DFT results

ZrMoN2 (space group No. 187), under biaxial strain of +1% in the (0001) plane; PBEsol; volume 11 A^3/atom
HfZrRe2Si2 (space group Amm2); PW91; electronic density of states near the Fermi level (within about 0.4 eV) 0.261 states/eV per atom